Relaxed structures from a DFT study of an O vacancy near the interface of amorphous SiO2 on β-Ga2O3(-201)

They can include metastable forms and reference structures, such as a clean host or a free molecule. Learned potentials proposed many of the starting structures, and made any amorphous part.

A reaction's end (Ga60HO155Si33, charge +1), relaxed in r2SCAN:
249
Lattice="10.5862 0 0 0.3246 10.5813 0 0 0 27.0751" pbc="T T T"
Ga 4.124 6.818 0.29
Ga 8.005 0.575 0.388
Ga 10.28 2.868 0.627
Ga 1.773 4.747 0.681
O 3.526 5.153 0.844
O 9.797 1.084 0.858
O 5.849 7.151 0.911
O 8.065 9.375 0.921
O 8.98 6.506 1.048
O 1.439 3.014 1.125
O 2.1 0.319 1.238
Ga 6.393 8.816 1.347
O 10.781 8.862 1.28
O 3.08 7.984 1.397
O 6.967 1.596 1.473
O 4.135 2.358 1.508
O 6.299 4.425 1.485
O 9.089 3.815 1.594
O 5.165 10.098 1.562
O 0.859 5.953 1.711
Ga 4.557 4.072 2.232
Ga 0.169 0.065 2.277
Ga 7.458 3.208 2.334
Ga 6.596 6.072 2.32
Ga 9.048 8.441 2.284
Ga 5.329 1.198 2.387
Ga 2.487 2.079 2.419
Ga 1.51 7.535 2.402
Ga 3.552 9.599 2.426
Ga 9.706 5.436 2.52
O 7.208 7.982 3.011
O 0.809 1.505 3.32
O 1.744 9.299 3.322
O 9.55 10.028 3.292
O 2.977 3.678 3.401
O 7.961 5.269 3.436
O 5.085 5.658 3.376
O 10.026 7.261 3.428
O 3.519 0.735 3.508
O 5.786 2.823 3.527
O 6.364 0.084 3.723
O 8.539 2.255 3.702
O 4.549 8.537 3.733
O 10.711 4.376 3.752
O 2.319 6.549 3.806
Ga 8.049 0.575 4.184
Ga 10.249 2.666 4.188
Ga 1.841 4.824 4.214
Ga 4.059 6.847 4.246
Ga 6.213 9.019 4.311
Ga 1.606 9.39 5.195
Ga 5.624 2.967 5.346
Ga 7.781 5.155 5.265
Ga 9.927 7.305 5.284
Ga 3.482 0.905 5.353
O 0.133 0.055 5.937
O 7.311 3.501 5.893
O 9.441 5.644 5.902
O 1.013 7.779 5.861
O 3.257 9.812 5.891
O 6.557 6.345 5.966
O 7.935 0.642 6.103
O 5.147 1.299 6.065
O 2.306 2.125 6.089
O 10.117 2.813 6.068
O 4.458 4.195 6.081
O 1.681 4.912 6.088
O 3.856 6.983 6.099
O 8.713 8.502 6.064
O 6.049 9.126 6.184
Ga 9.556 10.05 6.928
Ga 7.173 7.768 7.042
Ga 0.716 1.594 7.058
Ga 8.346 2.467 7.111
Ga 2.898 3.674 7.102
Ga 10.518 4.547 7.1
Ga 5.039 5.725 7.102
Ga 2.066 6.64 7.077
Ga 4.218 8.689 7.088
Ga 6.283 0.275 7.303
O 9.531 1.206 8.065
O 3.277 5.399 8.112
O 0.526 6.083 8.116
O 5.454 7.506 8.102
O 2.66 8.17 8.09
O 6.844 1.928 8.23
O 1.129 3.318 8.154
O 8.993 3.953 8.187
O 10.395 8.964 8.222
O 1.646 0.498 8.298
O 6.124 4.714 8.309
O 8.242 6.809 8.275
O 3.946 2.632 8.368
O 4.638 10.255 8.361
Ga 9.934 7.284 8.817
Ga 1.514 9.382 8.836
Ga 7.797 5.13 8.927
Ga 3.206 1.113 9.018
Ga 5.617 3.077 9.003
H 4.628 9.747 9.235
Ga 7.361 9.895 9.671
Ga 9.339 1.331 9.93
Ga 0.928 3.451 10.043
Ga 3.125 5.512 9.978
Ga 5.353 7.577 10.01
O 7.049 8.142 10.336
O 9.091 10.236 10.321
O 4.832 5.902 10.462
O 0.413 1.78 10.559
O 2.627 3.866 10.61
O 4.232 8.906 10.583
O 2.026 6.78 10.722
O 9.828 7.329 10.659
O 1.315 9.428 10.656
O 5.95 0.354 10.792
O 3.115 1.177 10.82
O 5.621 3.243 10.843
O 7.671 5.218 10.778
O 10.348 4.605 10.921
O 8.316 2.298 11.26
Ga 10.192 9.197 11.544
Ga 7.992 7.084 11.587
Ga 0.501 6.203 11.691
Ga 2.697 8.372 11.694
Ga 1.482 0.72 11.921
Ga 6.428 1.814 11.934
Ga 5.752 4.911 11.855
Ga 8.764 4.159 11.997
Ga 4.689 10.476 11.966
Ga 3.535 2.83 12.064
O 8.676 8.66 12.47
O 10.363 0.179 12.591
O 6.356 6.539 12.552
O 2.958 9.995 12.637
O 4.768 1.606 12.786
O 0.716 7.882 12.793
Ga 9.121 1.425 12.945
O 4.189 4.447 12.865
O 8.972 5.975 12.932
O 3.67 7.299 12.94
O 1.918 2.313 12.955
O 1.435 5.166 12.991
O 6.976 3.753 13.162
O 5.703 9.393 13.168
O 7.471 0.762 13.323
O 9.689 3.12 13.344
Ga 7.485 9.528 13.516
Ga 3.088 5.736 13.62
Ga 5.392 7.658 13.704
Ga 0.841 3.568 13.75
Si 8.425 6.603 14.414
Si 0.57 7.92 14.429
O 7.375 7.861 14.504
Si 6.985 3.903 14.829
O 0.882 9.419 14.907
O 1.676 6.883 15.019
O 9.789 7.267 15.021
O 7.806 5.285 15.16
O 0.724 4.235 15.447
O 4.8 7.255 15.369
O 7.648 2.569 15.486
O 5.495 4.008 15.492
O 9.253 0.421 15.57
O 3.136 5.182 15.645
Si 1.501 5.535 15.947
Si 0.482 10.467 16.07
O 1.132 1.176 16.271
Si 8.093 1.283 16.36
O 3.217 2.813 16.396
Si 4.17 4.111 16.399
Si 4.834 8.05 16.738
O 3.889 9.393 16.811
O 6.85 0.359 16.85
O 6.363 8.495 17.115
Si 2.104 2.032 17.281
O 0.945 5.999 17.359
O 0.497 9.572 17.404
O 8.892 1.738 17.678
O 4.465 4.584 17.924
O 4.223 7.153 17.962
Si 6.741 9.808 17.973
O 8.056 4.154 18.149
O 3.01 1.08 18.192
O 1.282 2.979 18.314
Si 3.797 10.134 18.265
Si 10.74 6.304 18.744
O 9.118 6.44 18.667
Si 8.42 2.74 18.837
Si 4.847 5.926 18.794
O 6.448 6.15 18.785
O 5.353 10.153 18.797
Si 0.981 9.235 18.916
O 7.985 9.549 18.99
Si 7.874 5.48 19.068
O 2.572 9.463 19.116
O 0.719 7.694 19.291
O 7.053 2.196 19.529
Si 0.595 3.471 19.713
O 0.52 5.085 19.72
O 9.686 2.856 19.829
O 10.54 10.134 19.808
Si 8.995 9.818 20.243
O 4.277 5.916 20.309
O 7.88 4.99 20.609
Si 6.929 1.564 21.03
O 8.097 0.468 21.096
O 1.366 3.081 21.056
O 5.482 0.884 21.274
O 9.097 8.578 21.286
O 3.308 10.287 21.719
Si 4.373 5.603 21.916
Si 7.285 4.367 21.988
O 3.524 2.308 22.141
O 7.312 2.75 22.054
O 5.721 4.74 22.138
Si 4.126 0.829 22.153
Si 2.321 3.349 22.327
O 3.015 4.808 22.329
O 0.879 8.8 22.524
Si 9.817 8.675 22.743
Si 2.156 9.787 22.81
O 4.502 6.887 22.904
O 8.259 4.935 23.137
O 1.175 0.592 23.293
O 9.282 10.023 23.496
O 9.31 7.365 23.557
O 4.527 0.538 23.694
O 1.475 3.098 23.72
O 3.049 9.205 24.026
Si 8.264 6.231 24.101
O 6.727 6.644 24.245
Si 0.933 1.723 24.395
Si 5.218 7.19 24.358
O 5.525 8.772 24.622
Si 4.399 9.901 24.635
O 9.944 1.602 24.78
Si 9.008 0.243 24.896
O 8.725 5.796 25.577
O 4.287 6.681 25.569
O 7.689 0.718 25.677
O 1.692 1.413 25.816
O 9.929 9.682 25.914
O 4.1 10.448 26.136
O 0.248 7.209 26.317
O 1.814 9.361 26.355
Si 2.278 0.156 26.672
O 10.712 4.615 26.713
Si 9.787 6.022 26.742
Si 0.379 8.764 26.691

A reaction's end (Ga60HO155Si33, charge +1), relaxed in r2SCAN:
249
Lattice="10.5862 0 0 0.3246 10.5813 0 0 0 27.0751" pbc="T T T"
Ga 4.126 6.838 0.287
Ga 8.015 0.589 0.376
Ga 10.283 2.881 0.629
Ga 1.77 4.769 0.676
O 3.525 5.173 0.838
O 9.8 1.1 0.856
O 5.849 7.174 0.905
O 8.075 9.393 0.919
O 1.444 3.033 1.113
O 8.981 6.523 1.063
O 2.09 0.328 1.226
Ga 6.401 8.836 1.328
O 10.78 8.877 1.282
O 6.973 1.626 1.442
O 3.079 7.996 1.398
O 4.136 2.379 1.475
O 6.313 4.47 1.451
O 5.167 10.112 1.542
O 9.101 3.835 1.597
O 0.862 5.968 1.717
Ga 4.569 4.095 2.196
Ga 0.171 0.075 2.28
Ga 5.336 1.219 2.344
Ga 7.462 3.237 2.311
Ga 6.604 6.098 2.319
Ga 9.057 8.45 2.285
Ga 2.49 2.095 2.392
Ga 1.522 7.54 2.421
Ga 3.553 9.61 2.415
Ga 9.719 5.447 2.536
O 7.22 7.996 3.001
O 0.812 1.519 3.317
O 1.743 9.304 3.325
O 9.551 10.04 3.3
O 2.997 3.677 3.401
O 7.968 5.282 3.439
O 5.095 5.675 3.38
O 10.037 7.272 3.442
O 3.501 0.746 3.459
O 5.801 2.88 3.456
O 6.37 0.111 3.683
O 8.543 2.271 3.702
O 4.56 8.548 3.721
O 0.141 4.38 3.765
O 2.336 6.546 3.817
Ga 8.047 0.595 4.179
Ga 10.255 2.672 4.207
Ga 1.864 4.817 4.237
Ga 4.073 6.864 4.27
Ga 6.221 9.046 4.28
Ga 1.613 9.397 5.202
Ga 3.405 0.949 5.292
Ga 5.588 3.097 5.251
Ga 7.795 5.161 5.267
Ga 9.952 7.304 5.297
O 5.089 1.422 5.859
O 7.287 3.512 5.881
O 9.447 5.649 5.916
O 1.03 7.79 5.877
O 3.268 9.837 5.858
O 0.141 0.066 5.954
O 6.563 6.352 5.962
O 7.894 0.629 6.112
O 2.268 2.16 6.075
O 10.099 2.804 6.087
O 4.43 4.257 6.074
O 1.683 4.923 6.107
O 3.869 7.035 6.119
O 8.75 8.499 6.093
O 6.13 9.174 6.149
Ga 9.564 10.057 6.932
Ga 7.19 7.77 7.018
Ga 6.062 0.414 7.095
Ga 0.738 1.591 7.103
Ga 8.324 2.453 7.098
Ga 2.901 3.671 7.13
Ga 10.517 4.547 7.114
Ga 5.032 5.764 7.116
Ga 2.088 6.664 7.089
Ga 4.245 8.792 7.147
O 9.522 1.195 8.077
O 3.279 5.411 8.127
O 0.529 6.098 8.121
O 5.481 7.539 8.084
O 2.689 8.199 8.117
O 4.89 10.353 8.122
O 6.788 1.851 8.178
O 1.115 3.32 8.163
O 8.961 3.945 8.184
O 10.402 8.984 8.249
O 1.733 0.481 8.308
O 6.115 4.704 8.303
O 8.235 6.83 8.295
H 7.467 9.783 8.308
O 3.943 2.598 8.367
Ga 9.937 7.296 8.829
Ga 7.782 5.143 8.926
Ga 1.526 9.398 8.872
Ga 3.397 0.941 8.997
Ga 5.608 3.06 8.988
Ga 9.343 1.341 9.939
Ga 3.122 5.534 9.992
Ga 5.267 7.678 9.966
Ga 7.381 9.861 9.976
Ga 0.952 3.432 10.05
O 4.827 5.968 10.448
O 6.991 8.114 10.388
O 9.128 10.242 10.369
O 0.419 1.766 10.558
O 2.638 3.877 10.607
O 2.011 6.785 10.742
O 9.81 7.322 10.674
O 4.172 8.936 10.657
O 1.304 9.433 10.692
O 5.944 0.41 10.833
O 3.143 1.153 10.798
O 5.619 3.255 10.832
O 7.662 5.215 10.783
O 10.352 4.587 10.92
O 8.315 2.296 11.261
Ga 7.97 7.056 11.611
Ga 10.206 9.18 11.602
Ga 0.489 6.19 11.695
Ga 2.688 8.377 11.737
Ga 5.725 4.937 11.815
Ga 1.478 0.709 11.908
Ga 6.412 1.874 12.013
Ga 3.528 2.823 12.038
Ga 8.768 4.145 11.986
Ga 4.651 10.476 11.975
O 8.63 8.671 12.454
O 10.362 0.178 12.623
O 6.359 6.5 12.608
O 2.928 10.008 12.688
O 4.742 1.612 12.808
O 4.185 4.446 12.841
O 0.687 7.87 12.818
O 1.908 2.317 12.925
O 8.966 5.962 12.94
Ga 9.116 1.418 12.959
O 1.423 5.161 13
O 3.651 7.29 12.976
O 6.962 3.694 13.162
O 5.694 9.387 13.174
O 7.465 0.757 13.343
O 9.679 3.116 13.35
Ga 3.084 5.712 13.626
Ga 7.471 9.524 13.558
Ga 0.836 3.556 13.748
Ga 5.375 7.651 13.713
Si 8.408 6.581 14.424
Si 0.552 7.897 14.456
O 7.374 7.854 14.522
Si 6.969 3.872 14.829
O 0.861 9.397 14.927
O 1.662 6.867 15.039
O 9.772 7.236 15.04
O 7.782 5.259 15.152
O 0.719 4.212 15.45
O 4.803 7.243 15.384
O 7.64 2.552 15.503
O 5.478 3.978 15.488
O 9.238 0.4 15.587
O 3.129 5.162 15.645
Si 1.492 5.513 15.956
Si 0.468 10.451 16.085
O 1.117 1.161 16.281
Si 8.083 1.267 16.377
O 3.204 2.795 16.404
Si 4.16 4.091 16.402
Si 4.828 8.037 16.751
O 3.882 9.38 16.824
O 6.837 0.349 16.866
O 6.356 8.484 17.133
Si 2.09 2.016 17.289
O 0.94 5.97 17.371
O 0.488 9.558 17.42
O 8.888 1.721 17.692
O 4.46 4.568 17.923
O 4.216 7.137 17.972
Si 6.73 9.798 17.99
O 2.994 1.065 18.202
O 8.064 4.142 18.159
O 1.271 2.968 18.32
Si 3.788 10.121 18.278
O 9.113 6.432 18.674
Si 8.419 2.728 18.849
Si 4.843 5.908 18.797
O 6.444 6.13 18.785
Si 10.733 6.288 18.754
O 5.342 10.143 18.812
Si 0.975 9.22 18.93
O 7.977 9.541 19.003
Si 7.872 5.468 19.077
O 2.565 9.447 19.13
O 0.716 7.677 19.299
O 7.049 2.19 19.539
Si 0.589 3.458 19.721
O 0.507 5.071 19.734
O 9.683 2.838 19.844
O 10.536 10.119 19.822
O 4.278 5.897 20.313
Si 8.989 9.808 20.255
O 7.875 4.983 20.62
Si 6.927 1.558 21.039
O 8.094 0.46 21.106
O 1.37 3.069 21.059
O 5.48 0.879 21.275
O 9.089 8.566 21.295
O 3.305 10.289 21.717
Si 4.372 5.597 21.922
Si 7.282 4.361 22
O 3.528 2.31 22.145
O 7.309 2.743 22.065
Si 4.123 0.828 22.153
O 5.719 4.735 22.153
Si 2.321 3.347 22.33
O 3.011 4.807 22.335
O 0.878 8.794 22.523
Si 9.817 8.664 22.748
Si 2.153 9.785 22.808
O 4.5 6.888 22.901
O 8.257 4.927 23.15
O 1.168 0.591 23.287
O 9.28 10.012 23.497
O 9.316 7.354 23.565
O 4.527 0.539 23.694
O 1.471 3.098 23.719
O 3.047 9.206 24.023
Si 8.261 6.228 24.109
O 6.726 6.65 24.237
Si 0.924 1.723 24.387
Si 5.216 7.193 24.355
O 5.523 8.775 24.622
Si 4.396 9.902 24.634
O 9.933 1.608 24.763
Si 9.003 0.246 24.889
O 8.708 5.803 25.593
O 4.285 6.686 25.566
O 7.683 0.72 25.666
O 1.677 1.411 25.81
O 9.934 9.702 25.918
O 4.092 10.455 26.131
O 0.234 7.221 26.318
O 1.814 9.355 26.351
Si 2.268 0.157 26.664
O 10.709 4.632 26.715
Si 0.375 8.773 26.696
Si 9.776 6.034 26.751

A reaction's end (Ga60HO155Si33, charge +1), relaxed in r2SCAN:
249
Lattice="10.5862 0 0 0.3246 10.5813 0 0 0 27.0751" pbc="T T T"
Ga 4.115 6.824 0.284
Ga 8.007 0.585 0.386
Ga 10.282 2.869 0.63
Ga 1.768 4.751 0.683
O 3.521 5.159 0.842
O 9.8 1.085 0.858
O 5.842 7.156 0.895
O 8.067 9.384 0.916
O 1.44 3.018 1.129
O 8.974 6.504 1.052
O 2.098 0.321 1.234
Ga 6.391 8.82 1.309
O 10.772 8.865 1.278
O 3.07 7.991 1.387
O 6.973 1.613 1.466
O 4.138 2.366 1.499
O 6.303 4.445 1.469
O 5.169 10.104 1.549
O 9.096 3.816 1.601
O 0.853 5.957 1.713
Ga 4.561 4.083 2.218
Ga 0.168 0.062 2.28
Ga 7.459 3.226 2.333
Ga 6.595 6.083 2.318
Ga 9.047 8.445 2.283
Ga 5.335 1.205 2.372
Ga 2.494 2.082 2.416
Ga 1.51 7.538 2.402
Ga 3.55 9.606 2.416
Ga 9.705 5.438 2.529
O 7.213 7.973 2.985
O 0.814 1.501 3.321
O 1.731 9.301 3.318
O 9.545 10.034 3.3
O 2.986 3.678 3.402
O 7.955 5.252 3.443
O 5.082 5.67 3.374
O 10.016 7.26 3.433
O 3.523 0.738 3.493
O 5.798 2.852 3.501
O 6.375 0.09 3.702
O 8.539 2.267 3.721
O 4.551 8.537 3.703
O 10.716 4.374 3.757
O 2.317 6.549 3.804
Ga 8.048 0.586 4.197
Ga 10.26 2.662 4.188
Ga 1.848 4.822 4.217
Ga 4.054 6.861 4.25
Ga 6.219 9.016 4.262
Ga 1.582 9.396 5.197
Ga 3.473 0.9 5.344
Ga 5.605 3.01 5.309
Ga 7.784 5.141 5.275
Ga 9.929 7.302 5.289
O 7.288 3.493 5.935
O 9.443 5.636 5.904
O 1.012 7.777 5.864
O 3.243 9.801 5.851
O 0.111 0.052 5.973
O 5.156 1.34 5.982
O 6.562 6.338 5.959
O 7.908 0.674 6.135
O 2.294 2.121 6.074
O 10.128 2.793 6.074
O 4.445 4.211 6.085
O 1.679 4.911 6.091
O 3.845 7.007 6.1
O 8.727 8.505 6.072
O 6.087 9.102 6.118
Ga 7.181 7.762 7.031
Ga 9.525 10.048 6.969
Ga 0.752 1.568 7.089
Ga 8.409 2.454 7.057
Ga 2.881 3.663 7.101
Ga 10.521 4.548 7.109
Ga 5.019 5.766 7.08
Ga 2.071 6.649 7.076
Ga 4.206 8.752 7.141
Ga 6.126 0.182 7.205
O 9.501 1.209 8.107
O 3.274 5.395 8.12
O 0.53 6.082 8.119
O 5.455 7.52 8.079
O 2.664 8.165 8.115
O 4.798 10.31 8.113
O 1.11 3.31 8.152
O 8.97 3.945 8.163
O 10.403 8.959 8.238
O 1.701 0.469 8.316
O 6.734 2.011 8.337
O 6.103 4.757 8.296
O 8.244 6.804 8.277
O 3.887 2.6 8.365
Ga 9.936 7.279 8.824
Ga 7.79 5.126 8.922
Ga 1.519 9.375 8.869
Ga 3.372 0.926 8.988
Ga 5.422 3.254 9.052
H 6.899 1.504 9.155
Ga 7.387 9.825 9.638
Ga 9.402 1.286 9.987
Ga 0.968 3.437 10.043
Ga 3.11 5.553 9.987
Ga 5.286 7.666 9.97
O 7.01 8.132 10.348
O 9.108 10.202 10.334
O 4.823 5.955 10.458
O 0.462 1.768 10.571
O 2.656 3.882 10.606
O 6.02 0.423 10.691
O 1.998 6.789 10.738
O 9.811 7.309 10.665
O 4.172 8.919 10.651
O 1.302 9.429 10.685
O 3.16 1.148 10.788
O 7.662 5.205 10.773
O 5.58 3.276 10.87
O 10.357 4.579 10.916
O 8.322 2.288 11.251
Ga 7.974 7.071 11.579
Ga 10.192 9.179 11.573
Ga 0.481 6.187 11.7
Ga 2.679 8.375 11.74
Ga 1.495 0.711 11.922
Ga 6.442 1.812 11.95
Ga 5.724 4.944 11.862
Ga 4.667 10.457 11.905
Ga 3.559 2.82 12.046
Ga 8.765 4.144 11.986
O 8.666 8.64 12.474
O 10.359 0.182 12.598
O 6.365 6.525 12.588
O 2.945 10.008 12.676
O 4.781 1.575 12.762
O 0.704 7.872 12.809
O 1.937 2.315 12.936
O 4.185 4.441 12.879
O 8.968 5.962 12.926
Ga 9.123 1.415 12.994
O 1.427 5.161 12.997
O 3.654 7.287 12.967
O 5.707 9.387 13.115
O 6.973 3.724 13.157
O 7.468 0.75 13.329
O 9.692 3.114 13.346
Ga 7.477 9.516 13.513
Ga 3.08 5.721 13.637
Ga 0.85 3.555 13.744
Ga 5.375 7.668 13.7
Si 8.407 6.597 14.405
Si 0.555 7.905 14.444
O 7.365 7.864 14.512
Si 6.977 3.891 14.823
O 0.867 9.405 14.919
O 1.66 6.87 15.035
O 9.771 7.251 15.024
O 7.789 5.277 15.149
O 0.73 4.211 15.447
O 4.797 7.264 15.371
O 7.645 2.562 15.488
O 5.488 3.994 15.491
O 9.253 0.427 15.567
O 3.133 5.176 15.656
Si 1.492 5.517 15.956
Si 0.477 10.463 16.075
O 1.132 1.169 16.274
Si 8.089 1.28 16.366
O 3.216 2.804 16.401
Si 4.168 4.102 16.403
Si 4.828 8.049 16.744
O 3.884 9.393 16.82
O 6.848 0.354 16.855
O 6.357 8.492 17.125
Si 2.099 2.028 17.285
O 0.931 5.975 17.366
O 0.486 9.575 17.413
O 8.89 1.733 17.683
O 4.466 4.576 17.926
O 4.217 7.146 17.963
Si 6.736 9.806 17.98
O 3.002 1.078 18.202
O 8.057 4.15 18.153
O 1.276 2.978 18.314
Si 3.792 10.133 18.274
O 9.113 6.438 18.677
Si 8.418 2.736 18.842
Si 4.843 5.92 18.796
O 6.445 6.145 18.788
Si 10.733 6.296 18.752
O 5.349 10.154 18.803
Si 0.976 9.231 18.922
O 7.981 9.546 18.995
Si 7.87 5.475 19.073
O 2.566 9.46 19.122
O 0.718 7.687 19.289
O 7.05 2.193 19.533
Si 0.592 3.466 19.717
O 0.514 5.08 19.732
O 9.685 2.849 19.834
O 10.537 10.126 19.819
Si 8.99 9.813 20.249
O 4.273 5.91 20.31
O 7.874 4.983 20.614
Si 6.923 1.561 21.034
O 8.091 0.464 21.1
O 1.37 3.071 21.055
O 5.475 0.884 21.272
O 9.089 8.572 21.291
O 3.301 10.288 21.719
Si 4.369 5.599 21.917
Si 7.279 4.362 21.993
O 7.307 2.745 22.06
O 5.716 4.736 22.142
Si 4.121 0.826 22.155
O 3.522 2.307 22.155
Si 2.317 3.346 22.33
O 3.01 4.807 22.33
O 0.872 8.798 22.527
Si 9.81 8.671 22.747
Si 2.151 9.784 22.812
O 4.5 6.887 22.901
O 8.254 4.932 23.141
O 1.172 0.589 23.298
O 9.275 10.021 23.495
O 9.303 7.363 23.563
O 4.53 0.528 23.693
O 1.465 3.099 23.719
O 3.046 9.199 24.023
Si 8.258 6.227 24.106
O 6.72 6.638 24.25
Si 0.926 1.724 24.396
Si 5.21 7.184 24.359
O 5.52 8.765 24.631
Si 4.395 9.895 24.635
O 9.937 1.601 24.779
Si 9 0.243 24.894
O 8.719 5.792 25.582
O 4.273 6.675 25.563
O 7.683 0.721 25.675
O 1.685 1.419 25.817
O 9.919 9.68 25.911
O 4.091 10.448 26.132
O 0.24 7.209 26.319
O 1.802 9.366 26.349
Si 2.27 0.158 26.668
O 10.71 4.615 26.715
Si 9.781 6.021 26.747
Si 0.369 8.765 26.69
